Simulation summary

NaBS2 (R-3c), electrons; HSE06 + spin-orbit coupling; Seebeck coefficient at 900 K (doping 1e+18 per cm³): -784 μV/K; Seebeck coefficient at 900 K (doping 1e+19 per cm³): -585 μV/K; Seebeck coefficient at 900 K (doping 1e+20 per cm³): -386 μV/K; Seebeck coefficient at 900 K (doping 1e+21 per cm³): -185 μV/K
Ta2O5 (Pmmn), holes; HSE06 + spin-orbit coupling; Seebeck coefficient at 900 K (doping 1e+18 per cm³): 796 μV/K; Seebeck coefficient at 900 K (doping 1e+19 per cm³): 598 μV/K; Seebeck coefficient at 900 K (doping 1e+20 per cm³): 401 μV/K; Seebeck coefficient at 900 K (doping 1e+21 per cm³): 210 μV/K
CoAsS (Pca21), holes; HSE06 + spin-orbit coupling; Seebeck coefficient at 900 K (doping 1e+18 per cm³): 744 μV/K; Seebeck coefficient at 900 K (doping 1e+19 per cm³): 545 μV/K; Seebeck coefficient at 900 K (doping 1e+20 per cm³): 349 μV/K; Seebeck coefficient at 900 K (doping 1e+21 per cm³): 164 μV/K
Ba1 F4 Zn1 (Cmc2₁), holes; HSE06 + spin-orbit coupling; Seebeck coefficient at 900 K (doping 1e+18 per cm³): 864 μV/K; Seebeck coefficient at 900 K (doping 1e+19 per cm³): 666 μV/K; Seebeck coefficient at 900 K (doping 1e+20 per cm³): 467 μV/K; Seebeck coefficient at 900 K (doping 1e+21 per cm³): 266 μV/K
SrCaZnBi2 (Cmc21), electrons; r2SCAN + spin-orbit coupling (remark: The undoped crystal's own electrons and holes change the coefficient by 10 μV/K or more up to 10¹⁹ per cm³ at 300 K, up to 10²⁰ at 600 K and up to 10²⁰ at 900 K, and the second set's often at heavier doping and lower temperature too. Those values hang on the overlap, and on giving electrons and holes the same relaxation time. r2SCAN can close a real gap. HSE06 gives these bands no gap); Seebeck coefficient at 900 K (doping 1e+18 per cm³): -22 μV/K; Seebeck coefficient at 900 K (doping 1e+19 per cm³): -30 μV/K; Seebeck coefficient at 900 K (doping 1e+20 per cm³): -85 μV/K; Seebeck coefficient at 900 K (doping 1e+21 per cm³): -57 μV/K
Cu2 S2 Se1 Si1 (Imm2), holes; r2SCAN + spin-orbit coupling (remark: The undoped crystal's own electrons and holes change the coefficient by 10 μV/K or more up to 10¹⁹ per cm³ at 600 K and up to 10²⁰ at 900 K, and the second set's often at heavier doping and lower temperature too. Those values, of which some even have their sign reversed, hang on the gap, and on giving electrons and holes the same relaxation time. r2SCAN usually makes a gap too narrow. HSE06 gives these bands a gap of 1.26 eV); Seebeck coefficient at 900 K (doping 1e+18 per cm³): -168 μV/K; Seebeck coefficient at 900 K (doping 1e+19 per cm³): 21 μV/K; Seebeck coefficient at 900 K (doping 1e+20 per cm³): 271 μV/K; Seebeck coefficient at 900 K (doping 1e+21 per cm³): 111 μV/K
ordered Mg₀.₅Cd₀.₅O (Cm), holes; r2SCAN + spin-orbit coupling; Seebeck coefficient at 900 K (doping 1e+18 per cm³): 785 μV/K; Seebeck coefficient at 900 K (doping 1e+19 per cm³): 591 μV/K; Seebeck coefficient at 900 K (doping 1e+20 per cm³): 393 μV/K; Seebeck coefficient at 900 K (doping 1e+21 per cm³): 198 μV/K
MgSi2B12 (Pnma), electrons; r2SCAN + spin-orbit coupling; Seebeck coefficient at 900 K (doping 1e+18 per cm³): -671 μV/K; Seebeck coefficient at 900 K (doping 1e+19 per cm³): -473 μV/K; Seebeck coefficient at 900 K (doping 1e+20 per cm³): -279 μV/K; Seebeck coefficient at 900 K (doping 1e+21 per cm³): -118 μV/K
Sr2Mg(BO3)2 (R-3m), holes; HSE06 + spin-orbit coupling; Seebeck coefficient at 900 K (doping 1e+18 per cm³): 697 μV/K; Seebeck coefficient at 900 K (doping 1e+19 per cm³): 499 μV/K; Seebeck coefficient at 900 K (doping 1e+20 per cm³): 304 μV/K; Seebeck coefficient at 900 K (doping 1e+21 per cm³): 132 μV/K
Pb1 Se1 (P6₃mc), holes; HSE06 + spin-orbit coupling; Seebeck coefficient at 900 K (doping 1e+18 per cm³): -31 μV/K; Seebeck coefficient at 900 K (doping 1e+19 per cm³): 28 μV/K; Seebeck coefficient at 900 K (doping 1e+20 per cm³): 149 μV/K
Rh1 Sb1 Zr1 (F4̄3m), holes; r2SCAN + spin-orbit coupling (remark: The undoped crystal's own electrons and holes change the coefficient by 10 μV/K or more up to 10¹⁸ per cm³ at 900 K, and the second set's often at heavier doping and lower temperature too. Those values hang on the gap, and on giving electrons and holes the same relaxation time. HSE06 gives these bands a gap of 1.49 eV); Seebeck coefficient at 900 K (doping 1e+18 per cm³): 689 μV/K; Seebeck coefficient at 900 K (doping 1e+19 per cm³): 514 μV/K; Seebeck coefficient at 900 K (doping 1e+20 per cm³): 321 μV/K; Seebeck coefficient at 900 K (doping 1e+21 per cm³): 162 μV/K
P6 S18 Zn4 (C2/m), negative charge carriers (e⁻); r2SCAN + spin-orbit coupling; Seebeck coefficient at 900 K (doping 1e+18 per cm³): -688 μV/K; Seebeck coefficient at 900 K (doping 1e+19 per cm³): -490 μV/K; Seebeck coefficient at 900 K (doping 1e+20 per cm³): -290 μV/K; Seebeck coefficient at 900 K (doping 1e+21 per cm³): -75 μV/K
Al2 As2 Ca1 O7 (R32), negative charge carriers (e⁻); HSE06 + spin-orbit coupling; Seebeck coefficient at 900 K (doping 1e+18 per cm³): -734 μV/K; Seebeck coefficient at 900 K (doping 1e+19 per cm³): -535 μV/K; Seebeck coefficient at 900 K (doping 1e+20 per cm³): -337 μV/K; Seebeck coefficient at 900 K (doping 1e+21 per cm³): -138 μV/K
Ba1 S4 Sr1 Ti1 (P2₁/m), holes; r2SCAN + spin-orbit coupling; Seebeck coefficient at 900 K (doping 1e+18 per cm³): 741 μV/K; Seebeck coefficient at 900 K (doping 1e+19 per cm³): 542 μV/K; Seebeck coefficient at 900 K (doping 1e+20 per cm³): 344 μV/K; Seebeck coefficient at 900 K (doping 1e+21 per cm³): 147 μV/K
cubic Na3PSe4 (I-43m), electrons; r2SCAN + spin-orbit coupling; Seebeck coefficient at 900 K (doping 1e+18 per cm³): -558 μV/K; Seebeck coefficient at 900 K (doping 1e+19 per cm³): -361 μV/K; Seebeck coefficient at 900 K (doping 1e+20 per cm³): -176 μV/K
PbTi3O7 (P21/m), holes; r2SCAN + spin-orbit coupling; Seebeck coefficient at 900 K (doping 1e+18 per cm³): 737 μV/K; Seebeck coefficient at 900 K (doping 1e+19 per cm³): 539 μV/K; Seebeck coefficient at 900 K (doping 1e+20 per cm³): 340 μV/K; Seebeck coefficient at 900 K (doping 1e+21 per cm³): 143 μV/K